Simulation summary

Q: What does PBEsol give for tetragonal palladium silicide (Pd3Si) (No. 140) (wavelength: 633, thickness: 10)?
A: The mean absorption of a small sphere in water from 700 to 1350 nm is 3.6 μm² per μm³ and the mean ε2 of the transitions between bands from 800 to 2500 nm is 43.7.

Task: estimate the r²SCAN+rVV10 result for orthorhombic Au4Sn5 intermetallic (No. 44).
Answer: mean absorption of a small sphere in water from 700 to 1350 nm 2.4 μm² per μm³ and mean absorption of a small sphere in water from 400 to 700 nm 12.2 μm² per μm³

Task: estimate the r²SCAN+rVV10 result for yttrium hypocarbide electride (No. 166).
Answer: mean absorption of a small sphere in water from 700 to 1350 nm 8.8 μm² per μm³ and mean absorption of a small sphere in water from 400 to 700 nm 18.6 μm² per μm³

Task: estimate the r²SCAN result for Pt3Si (I4/mcm).
Answer: mean absorption of a small sphere in water from 700 to 1350 nm 4.0 μm² per μm³ and mean absorption of a small sphere in water from 400 to 700 nm 12.1 μm² per μm³

Task: estimate the PBEsol result for orthorhombic CaIn7Sn intermetallic (No. 42) (wavelength: 633, thickness: 10).
Answer: mean absorption of a small sphere in water from 700 to 1350 nm 1.4 μm² per μm³ and mean ε2 of the transitions between bands from 800 to 2500 nm 86.1

Task: estimate the PBEsol result for LiIrSn2 (Fm-3m) (wavelength: 633, thickness: 10).
Answer: mean absorption of a small sphere in water from 700 to 1350 nm 7.9 μm² per μm³ and mean ε2 of the transitions between bands from 800 to 2500 nm 16.4

Task: estimate the r²SCAN result for hexagonal yttrium dialuminide (No. 194).
Answer: mean absorption of a small sphere in water from 700 to 1350 nm 5.2 μm² per μm³ and mean absorption of a small sphere in water from 400 to 700 nm 11.5 μm² per μm³

Task: estimate the r²SCAN+rVV10 result for D022 NbPd3 (No. 139).
Answer: mean absorption of a small sphere in water from 700 to 1350 nm 2.9 μm² per μm³ and mean absorption of a small sphere in water from 400 to 700 nm 5.9 μm² per μm³

Q: What does r²SCAN+rVV10 give for cubic CGeY3 (No. 221)?
A: The mean absorption of a small sphere in water from 700 to 1350 nm is 5.3 μm² per μm³ and the mean absorption of a small sphere in water from 400 to 700 nm is 15.2 μm² per μm³.

Task: estimate the r²SCAN+rVV10 result for orthorhombic scandium copper silicide (ScCuSi) (No. 62).
Answer: mean absorption of a small sphere in water from 700 to 1350 nm 4.6 μm² per μm³ and mean absorption of a small sphere in water from 400 to 700 nm 14.7 μm² per μm³

Q: What does r²SCAN give for cubic lithium rhodium silicide (Li2RhSi) (No. 216)?
A: The mean absorption of a small sphere in water from 700 to 1350 nm is 3.0 μm² per μm³ and the mean absorption of a small sphere in water from 400 to 700 nm is 27.8 μm² per μm³.

Task: estimate the PBE result for hexagonal magnesium rhodium phosphide (MgRh6P4) (No. 187) (wavelength: 633, thickness: 10).
Answer: mean absorption of a small sphere in water from 700 to 1350 nm 5.4 μm² per μm³ and mean ε2 of the transitions between bands from 800 to 2500 nm 29.7